Hf3TiCrN4 (Cm); SevenNet-l3i5 (machine-learned potential); average volume per atom: 11.9 Å^3/atom